First-principles data

a free-standing HfO$_2$ slab (parent phase: monoclinic P21/c, orientation: (101), cation layers: 8) (nothing adsorbed on either face) was studied in HSE06 on r²SCAN+rVV10 geometries (remark: not checked against measurements; the k-mesh can miss a band edge), where its ionisation energy (mean of both faces) equals 7.08 eV, its electron affinity (mean of both faces) equals 1.58 eV and its theoretical band gap (counting any surface states) equals 5.50 eV. Within one-shot HSE06 on r²SCAN+rVV10 orbitals and geometries, a t-Hf$_{0.5}$Zr$_{0.5}$O$_2$ (112) slab in vacuum (P42/nmc, 8 cation layers) (indexing cell: 3.6 × 3.6 × 5.2 Å, cation order: alternating Hf/Zr planes, NH$_3$ coverage: 3 per 37 Å² cell on each face) (remark: not checked against measurements; it may have no barrier to the lower form; some molecules are loosely bound and turn easily; sensitive to the arrangement of H; only metastable; the k-mesh can miss a band edge) is found to have an ionisation energy (mean of both faces) of 5.57 eV, an electron affinity (mean of both faces) of 0.85 eV and a theoretical band gap (counting any surface states) of 4.71 eV. an unsupported 6-cation-layer (101) slab cleaved from ferroelectric o-ZrO$_2$ (Pca21) (P ∥ c, 1×2 cell, 1 O²⁻ moved (P− face → P+ face) per 74 Å²) was studied in one-shot HSE06 on r²SCAN+rVV10 orbitals and geometries (remark: this method missed its lab check; the k-mesh can miss a band edge), where its ionisation energy (from the bulk band edge, polarization's positive face) equals 7.60 eV and its ionisation energy (from the bulk band edge, polarization's negative face) equals 7.31 eV.